Computed values

Co3Ni4Pt in Amm2, (001) slab | r²SCAN | surface energy 2.2 J/m²